Calculated properties

According to r²SCAN+rVV10, the etch step (*O)3Si(OH) + HF(g) + NH3(g) → (*O)2SiF(OH) + *OH + NH3(g) (HF breaking the Si-O back bond, with NH3 as the proton's relay) on hydroxylated α-cristobalite SiO₂(101) with 4.9 single silanols per nm² (1.63 nm² slab cell) (remark: the saddle covers only a later part of the step) has a Bader charge of the reacting Si atom at the transition state of 3.36 e, a Bader charge of the reacting O atom at the transition state of -1.52 e, a Bader charge of the reacting F atom at the transition state of -0.87 e and a Bader charge of the reacting N atom at the transition state of -1.10 e.
At the RPBE level, a lone Mo adatom on the Ir-alloyed Cu(100) surface, with Ir in 25% of top-layer sites (remark: not checked against measurements; the adatom is metastable, as it's lower once it enters or rearranges the surface; functionals disagree on its spin; the added element's arrangement is assumed) shows a hopping diffusion barrier in the easiest direction of 0.969 eV and a barrier for exchange with a surface atom of 0.254 eV.
At the rev-vdW-DF2 level, Al(C₂H₅)F* dissociation to Al(C₂H₅)* + F* on the IrAl(110) surface exposing both Al and Ir shows a Al-F distance in the transition state (breaking bond) of 2.53 Å, a magnitude of the transition state's imaginary frequency (rigid slab) of 137 cm-1, a net Bader charge on the adsorbate in the transition state of 0.34 e and a zero-point correction to the forward barrier of -0.02 eV.
At the PBEsol ΔSCF on HSE06 geometries level, an Al atom (bonded to 4 O at 1.75 to 1.80 Å; 2.4 Å from the defect's centre; 4.2 Å into the amorphous Al2O3 from the interface) at an O vacancy (charge +2; 4.4 Å into the amorphous Al2O3 from the interface) in a stack of amorphous Al₂O₃ on an amorphous SiO₂ substrate (remark: atoms' shifts narrowly missed their lab check; one small model of the interface; includes a wider rearrangement of the stack; the frozen core made Al's shifts 12% off in test molecules; not converged with the cell's size) shows a core-level Al 2p binding-energy shift (relative to the same atom without the defect) of 2.02 eV and an initial-state part of the Al 2p shift (relative to the same atom without the defect) of 2.17 eV.
At the PBEsol ΔSCF on r²SCAN+rVV10 geometries level, a C atom (bonded to H and 2 O) of intact adsorbed HCOOH on (2×2)-O/Ru(0001) (0.25 ML, hcp hollow) (adsorbed at a surface density of 0.99 × 10¹⁴ per cm²) (remark: not checked against measurements) shows a core-level C 1s binding-energy shift (relative to C bonded to H and 2 O in gaseous HCOOH, after adding the adsorbate-free surface's work function) of -2.94 eV.
According to DD-r²SCAN, a Ni interstitial in wurtzite GaN (lowest-energy configuration for each charge state) (remark: not checked against measurements) has a relaxation volume (charge +1, Fermi level at the valence band top) of 11.0 Å³, a relaxation volume (charge +1, Fermi level at the conduction band bottom) of 17.0 Å³, a slope of the formation energy with tensile biaxial strain in the (001) plane (charge +1, Fermi level at the valence band top) of -243 meV/%, a slope of the formation energy with tensile strain under uniaxial stress along [100] (charge +1, Fermi level at the valence band top, minimum over orientations) of -91 meV/% and a slope of the formation energy with tensile strain under uniaxial stress along [100] (charge +1, Fermi level at the valence band top, maximum over orientations) of -64 meV/%.
At the optB88-vdW//rev-vdW-DF2 level, the reaction Ti(N(CH3)2)4* → Ti(N(CH3)2)3* + N(CH3)2* on Si-terminated C54-TiSi2(111) precovered with 8.8 Cl per nm² (slab cell with a surface area of 1.82 nm²) (remark: the same calculation in rev-vdW-DF2 missed its lab check on clean surfaces' barriers; the surface itself rearranges; the layer rearranges into a higher form than its reference, and a lower one may exist; may include a further rebuilding of the surface; the clean surface was searched harder than the layer; only an estimate, as no saddle converged; it binds differently on the clean surface) shows an energy of the transition state less that on the clean surface, both relative to the gas of 1.24 eV.
At the r²SCAN+rVV10//rev-vdW-DF2 level, atomic O adsorbed on Ir(111) (remark: the same calculation in rev-vdW-DF2 missed its lab check) shows a formation energy (against H2O(g) and H2(g)) of 0.42 eV.